Crystal	System	Method	Remark	C_Q(⁶⁷Zn) [MHz]
amorphous indium zinc oxide with an atomic In:Zn ratio of 1:1	Zn atom (bonded to 4 O; to 5 O without the defect; 3.51 Å from the defect) at interstitial H (charge +1; as a hydroxyl; nearest metals Zn at 2.2 Å, Zn at 2.3 Å, In at 2.4 Å, Zn at 2.8 Å and In at 2.9 Å)	LAK on r²SCAN geometries	such values missed their lab check; a learned potential made the glass	24.7